Simulation summary

At the r²SCAN level, BaCaOS (space group P6_3mc) (remark: without LO-TO splitting) shows a highest Γ-point phonon frequency of 547 cm-1.
At the PBEsol level, LiBaN (space group P42/mmc) shows a calculated energy gap of 0.00 eV.
According to HSE06, AcInF6 (space group R-3m) (pressurized to 8 GPa) has a calculated smallest direct gap of 7.660 eV.
At the HSE06 level, Ca3AsClBr2 (space group P4/mmm) shows a calculated smallest direct gap of 2.544 eV.
At the HSE06 level, Ga2PSb (space group Cm) shows a formation enthalpy of -0.33 eV atom⁻¹.
At the HSE06 level, W3TaSe4Te4 (space group Pmm2) shows a DOS within ~0.4 eV of E_F of 0.180 states/eV per atom.
At the r²SCAN level, zinc-blende HgTe (under uniaxial strain of -1% in the [110] direction) shows a lowest q = 0 optical phonon frequency ν_opt (minus sign if imaginary) of 101.0 cm-1.
According to r2SCAN+rVV10, BaSrAuP (space group F-43m) has a formation enthalpy of -1.04 eV atom⁻¹.
According to LDA, Hf2ZrSSe5 (space group Cm) ((001)-plane biaxial strain: -1%) has a calculated smallest direct gap of 1.113 eV.
According to PBEsol, K2Mg3GeP4 (space group C222) has a bulk elastic modulus of 26 GPa.
At the PBEsol level, ZrCoZnIn (space group F-43m) shows a DOS within ~0.2 eV of E_F of 0.381 states/eV per atom, a mean Fermi velocity ⟨v_F⟩ of 1.877 10⁵ m/s, a Hill-averaged shear modulus G_H of 43.66 GPa, a Hill-averaged Young's modulus of 118.6 GPa, a c11 of 168.7 GPa and a c12 of 124.2 GPa.
According to PET-OMat-S (machine-learned potential), Ru3CdSiGe (space group I4/mmm) (with the lattice vectors of Ru3ZnSiGe) (remark: without LO-TO splitting) has a highest Γ-point phonon frequency of 350 cm-1.
According to LDA (VWN), RuNiPt2 (space group Fm-3m) has a calculated energy gap of 0.00 eV.
At the PET-OMat-S (machine-learned potential) level, In2Ga3AsSb4 (space group Imm2) shows a formation enthalpy of -0.14 eV atom⁻¹.
At the PBEsol level, TaSi2C3 (space group I-4m2) shows a c33 of 318.9 GPa, a c44 of 79.91 GPa, a direction-averaged Drude plasma frequency of 3.533 eV, an in-plane Drude plasma frequency of 4.000 eV, a free-carrier plasma energy in the c direction of 2.332 eV and a (ρλ)_avg over directions of 16.37 10⁻¹⁶ Ω m².
At the vdW-DF-C09 level, Ir3Ru (space group P4/mmm) shows a mean atomic volume of 13.9 Å3/atom.